RPBE//rev-vdW-DF2 run on the reaction Si(CH3)3(OC(CF3)(CHC(CF3)(O)))* → Si(CH3)2(OC(CF3)(CHC(CF3)(O)))* + CH3* on Cu(111) (remark: the reactant is unbound in this method, so this means little) finished: reaction barrier measured from the adsorbed reactant = 2.09 eV
rev-vdW-DF2 run on reaction NiCp(NO)* → Ni(Cp)* + NO* on Ni/Si-terminated NiSi(111) precovered with 5.2 CH3 per nm², 1.16 nm² cell (remark: this method missed its lab check on clean surfaces' barriers; the layer rearranges into a higher form than its reference, and a lower one may exist; an adsorbed state may be short-lived) finished: reaction barrier measured from the adsorbed reactant = 0.38 eV
RPBE//rev-vdW-DF2 run on splitting of surface-bound Si3H8 into adsorbed SiH3SiHSiH3 and one hydrogen adatom on the silicon-terminated (111) face of NiSi2 precovered with 8.7 chlorine atoms per square nanometer, 1.15 nm² cell (remark: the surface itself rearranges; the reactant is unbound in this method, so this means little) finished: reaction barrier measured from the adsorbed reactant = 2.69 eV
rev-vdW-DF2 run on Ru(C6H6)(chd)* to Ru(cyclo[CCHCHCHCHCH])(chd)* + H* conversion on the (0001) surface of ruthenium precovered with 7.5 CO per nm², 1.59 nm² cell, chd: 1,3-cyclohexadiene (remark: this method missed its lab check on clean surfaces' barriers) finished: reaction barrier measured from the adsorbed reactant = 1.06 eV
rev-vdW-DF2 run on reaction IrCp(CO)2* → Ir(CO)2* + (Cp)* on Ir(111) precovered with 1.9 (Cp) per nm², 1.61 nm² cell (remark: this method missed its lab check on clean surfaces' barriers; an adsorbate's ring lies on the surface, and has nearly left its metal; the layer has a lower arrangement that the search missed) finished: reaction barrier measured from the adsorbed reactant = 0.60 eV
rev-vdW-DF2 run on reaction Hf(HN(CH3)2)(N(CH3)2)2CpN* → Hf(N(CH3)2)2CpN* + HN(CH3)2* on Hf/N-terminated HfN(100) (remark: this method missed its lab check; the barrier may be far too high, as the path may not begin at the reactant's lowest pose) finished: reaction barrier measured from the adsorbed reactant = 1.04 eV
rev-vdW-DF2 run on reaction Ti(CH3CH(CH3)O)2* → Ti(CH3CH(CH2)O)(CH3CH(CH3)O)* + H* on Si/Ti-terminated Ti5Si3(0001) (remark: this method missed its lab check; the program warned about an electronic state) finished: reaction barrier measured from the adsorbed reactant = 0.53 eV
RPBE//rev-vdW-DF2 run on the reaction SiH3N(CH3)2* → SiH2N(CH3)2* + H* on Si-terminated NbSi2(10-12) precovered with 3.9 CH3O per nm², 1.53 nm² cell (remark: an adsorbed state may be short-lived; the layer rearranges into a higher form than its reference, and a lower one may exist; the top lies below the separated reactants or products) finished: reaction barrier measured from the adsorbed reactant = -0.01 eV
RPBE//rev-vdW-DF2 run on H-transfer step from adsorbed CHCHCHCHCC to the Rh(100) surface, CHCHCHCHCC* → CCHCHCHCC* + H* finished: reaction barrier measured from the adsorbed reactant = 0.72 eV
optB88-vdW//rev-vdW-DF2 run on the reaction Zn(C2H5)2* → Zn(C2H5)* + C2H5* on Mo(110) precovered with 8.0 Cl per nm², 1.12 nm² cell (remark: the same calculation in rev-vdW-DF2 missed its lab check on clean surfaces' barriers; the layer rearranges into a higher form than its reference, and a lower one may exist; the saddle has no imaginary mode on a rigid slab) finished: reaction barrier measured from the adsorbed reactant = 0.24 eV
RPBE//rev-vdW-DF2 run on the reaction CH2CHCH2* → CH2CHCH* + H* on Al/Ir-terminated IrAl(110) precovered with 3.9 Al per nm², 1.02 nm² cell (remark: the barrier may be too high, as the path starts above the reactants' lowest state) finished: reaction barrier measured from the adsorbed reactant = 1.21 eV, ETS − E(separately adsorbed products) = 1.42 eV, transition-state energy relative to that on the clean surface, both referenced to the gas phase = -0.57 eV
optB88-vdW//rev-vdW-DF2 run on surface reaction HBr(a) → Br(a) + H(a) over Si-terminated Mo3Si(110) precovered by Br at 7.4 per nm², 1.35 nm² cell (remark: the same calculation in rev-vdW-DF2 missed its lab check on clean surfaces' barriers; the layer rearranges into a higher form than its reference, and a lower one may exist) finished: reaction barrier measured from the adsorbed reactant = 1.14 eV, ETS − E(separately adsorbed products) = 1.11 eV, apparent activation energy relative to the gas-phase reactant = 0.84 eV
optB88-vdW//rev-vdW-DF2 run on bond-breaking step Al(CH3)2ClI* → Al(CH3)ClI* + CH3* on η2-CuAl(001) (b < c < a) terminated in Al/Cu (remark: the same calculation in rev-vdW-DF2 missed its lab check) finished: reaction barrier measured from the adsorbed reactant = 0.96 eV
r2SCAN+rVV10//rev-vdW-DF2 run on dissociation of WO2Cl2* into WOCl2* and O* on the Si-terminated (112) surface of tetragonal WSi2 precovered with 14.5 Si/nm², 1.24 nm² cell (remark: the same calculation in rev-vdW-DF2 missed its lab check on clean surfaces' barriers; the surface itself rearranges; the saddle has no imaginary mode on a rigid slab; the search may have missed a lower arrangement of the layer; the saddle is mainly another motion than the bond's breaking) finished: reaction barrier measured from the adsorbed reactant = 0.72 eV
r2SCAN+rVV10//rev-vdW-DF2 run on the reaction AlH(Me-amd)* → Al(Me-amd)* + H* on Al/Ru-terminated RuAl(110), Me-amd: N,N'-dimethylacetamidinate (remark: the same calculation in rev-vdW-DF2 missed its lab check; the slab's lower magnetic state isn't used; the top lies below the separated reactants or products) finished: reaction barrier measured from the adsorbed reactant = 0.10 eV
RPBE//rev-vdW-DF2 run on reaction Si2Cl6* → 2 SiCl3* on Si-terminated tetragonal MoSi2(112) precovered with 3.2 N(CH3)2 per nm², 1.24 nm² cell (remark: DFT didn't follow the whole path; further bonds break past the saddle; the reactant is unbound in this method, so this means little) finished: reaction barrier measured from the adsorbed reactant = 3.87 eV
r2SCAN+rVV10//rev-vdW-DF2 run on formation of cyclo[CH(CH3)CH2N(CH3)2SiO]* and H* from cyclo[CH(CH3)CH2N(CH3)2SiHO]* on the Ni(111) facet (remark: the same calculation in rev-vdW-DF2 missed its lab check) finished: reaction barrier measured from the adsorbed reactant = 0.03 eV
optB88-vdW//rev-vdW-DF2 run on surface dissociation step SiClCH3* + * → SiCH3* + Cl* on Co/Si-terminated CoSi2(110) (remark: the same calculation in rev-vdW-DF2 missed its lab check) finished: reaction barrier measured from the adsorbed reactant = 0.33 eV
RPBE//rev-vdW-DF2 run on surface reaction SiCl4* → SiCl3* + Cl* over CoSi(100) (Co/Si termination) at an iPr-dad coverage of 0.6 per nm², 1.56 nm² cell, iPr-dad: 1,4-diisopropyl-1,4-diazabutadiene (remark: DFT didn't follow the whole path; the reactant is unbound in this method, so this means little) finished: reaction barrier measured from the adsorbed reactant = 0.54 eV
RPBE//rev-vdW-DF2 run on the reaction CHCHCH* → CHCHC* + H* on Si-terminated Mo5Si3(110) (remark: the barrier may be too low, as DFT didn't follow the whole path; the barrier may be far too high, as the path may not begin at the reactant's lowest pose) finished: reaction barrier measured from the adsorbed reactant = 1.15 eV
RPBE//rev-vdW-DF2 run on SiHBr* ⟶ SiBr* + H* on the Si-terminated ZrSi2(021) surface (c < a < b) finished: reaction barrier measured from the adsorbed reactant = 0.29 eV
RPBE//rev-vdW-DF2 run on reaction C2* → 2 C* on Al-terminated D023-ZrAl3(110) finished: reaction barrier measured from the adsorbed reactant = 1.70 eV
RPBE//rev-vdW-DF2 run on reaction Al(N(CH3)2)2(iPr-amd)* → Al(N(CH3)2)2* + iPr-amd* on Al-terminated Ni2Al3(10-11), iPr-amd: N,N'-diisopropylacetamidinate finished: reaction barrier measured from the adsorbed reactant = 1.51 eV, apparent activation energy relative to the gas-phase reactant = 1.28 eV
RPBE//rev-vdW-DF2 run on reaction Cu(dmap)2* → Cu(CH3N(CH3)CH2CH(CH2)O)(dmap)* + H* on Al-terminated θ-CuAl2(001) precovered with 2.7 C2H5 per nm², dmap being 1-dimethylamino-2-propoxide, 1.83 nm² cell, dmap: 1-dimethylamino-2-propoxide (remark: the surface itself rearranges; an adsorbed state may be short-lived) finished: reaction barrier measured from the adsorbed reactant = 1.61 eV